Computed values

DFT-r2SCAN gives P on Si's site with added H near the interface of HfO2/SiO2 on Si(001) (3.1 Å into the Si from interface 1, the upper (001) face of Si against SiO2) (remark: one site in one model; the passivant doesn't stay bonded at the defect; this method missed its lab check) a Si–H bond length in charge state 0 of 1.487 Å, an ω<sub>e</sub> of the Si-H stretch, charge state 0 of 2120 cm⁻¹, an anharmonic silicon-hydrogen stretching wavenumber, charge 0 of 2008 cm⁻¹, a harmonic Si–²H stretching frequency, charge state 0 of 1525 cm⁻¹ and an anharmonic Si–D stretching-mode wavenumber (q = 0) of 1468 cm⁻¹. DFT-r2SCAN gives O vacancy with added H near the amorphous HfO<sub>2</sub>/amorphous SiO<sub>2</sub> interface (model 2) (0.3 Å deep in a-HfO<sub>2</sub>, measured from interface 1) (remark: one site in one model; this method missed its lab check) a Si–H bond length in charge state +1 of 1.493 Å, an ω<sub>e</sub> of the Si-H stretch, charge state +1 of 2145 cm⁻¹, an anharmonic silicon-hydrogen stretching wavenumber, charge +1 of 2079 cm⁻¹, a harmonic Si–²H stretching frequency, charge state +1 of 1544 cm⁻¹ and an anharmonic Si–D stretching-mode wavenumber (q = +1) of 1509 cm⁻¹.